In the lab, unstrained SrRuO3 (Pnma) shows a saturation moment per atom of 0.32 μB. tetragonal perovskite monostrontium ruthenate (space group I4/mcm, tetragonal) (ε_biax = -1% in the (001) plane) was studied in GGA-PBEsol, where its net spin moment equals 0.32 μB per atom. Within GGA-PBEsol, B2 MnPd (space group Pm-3m, cubic) (ε_biax = -1.5% in the (110) plane) is found to have a net spin moment of 0.00 μB per atom. Within DFT-LDA, the lithium calcium titanium hydride LiCaTiH6 (space group F-43m, cubic) is found to have a net spin moment of 0.11 μB per atom. Within GGA-PBE, MnCoNi2 intermetallic (space group Pmmm, orthorhombic) (remark: not the ground state) is found to have a net spin moment of 1.55 μB per atom. Within DFT-LDA, TaCo2 (space group Fd-3m) is found to have a net spin moment of 0.06 μB per atom. Within GGA-PBEsol, Mn2GaAl2Pb intermetallic (space group P4mm, tetragonal) (using the Mn2GaAl2Ge cell parameters) is found to have a net spin moment of 0.63 μB per atom. VHf3CN3 (space group Amm2, orthorhombic) was studied in WC, where its net spin moment equals 0.10 μB per atom. WRhCo2 (space group P4/mmm) was studied in r²SCAN, where its net spin moment equals 0.26 μB per atom.